{"formula": "Cs₂ZnSnTe₂Se₂", "sg": "C2", "xc": "r²SCAN+D3(BJ)+SOC", "enthalpy of formation [eV per atom]": -0.88}
{"formula": "La2Zn6SiGe", "sg": "Amm2", "xc": "r2SCAN meta-GGA", "volumetric mass density [g/cm³]": 6.734, "average nearest-neighbour interatomic distance [Å]": 2.634, "lattice constant a [Å]": 5.958, "lattice constant b [Å]": 5.965, "c-axis length [Å]": 10.70, "average distance d_avg from Si to the 5 nearest atoms [Å]": 2.532}
{"formula": "Ir₂CoPtGe₄Si₄", "sg": "P2/m", "xc": "DFT (PBEsol)", "average DOS within approximately ±0.4 eV of the Fermi level [states/eV per atom]": 0.310, "enthalpy of mixing ΔH_mix from the R-3m end members IrPtGe₂Si₂ and IrCoGe₂Si₂ [meV per atom]": 2.969}
{"formula": "Mn₄Fe₃CoAl₄", "sg": "I4mm", "xc": "r2SCAN meta-GGA", "remark": "doubtful: the cell isn't fully relaxed", "enthalpy of formation [eV per atom]": -0.20}
{"formula": "SrCa₂Ga₂ (100) surface", "sg": "I4/mmm", "case": "d_slab = 14.5 Å", "xc": "DFT-LDA", "average DOS within approximately ±0.2 eV of the Fermi level [states/eV per atom]": 0.869}
{"formula": "wolframite-type GaTaO₄", "sg": "P2/c", "case": "H-for-O substitution (next to 2 Ga and 1 Ta), 1 out of 16", "xc": "HSE06 hybrid DFT", "remark": "doubtful: it includes the strain energy of another functional's geometry", "ΔE_sub [eV]": 5.45}
{"formula": "Nb₅Mo₄Ru (110) surface", "sg": "P4/mmm", "case": "d_slab = 4.5 Å", "xc": "DFT (PBEsol)", "remark": "doubtful", "average DOS within approximately ±0.2 eV of the Fermi level [states/eV per atom]": 1.420}
{"formula": "Fe₂CoNi", "sg": "Cm", "case": "neutral vacancy on the Fe sublattice (next to 9 Fe and 3 Ni), 36-atom supercell, referenced to the pure elements", "xc": "DFT (PBEsol)", "ΔEf [eV]": 1.69}